Computed values

cubic BaTiO3 [Pm-3m], -1% uniaxial strain along [001] / TASK / theoretical smallest direct gap: 2.606 eV [expt.: unstrained BaTiO3 (Pm-3m): band gap = 3.41 eV (thermal gap from high-temperature equilibrium conductivity (above 600 C), conductivity minimum vs PO2)]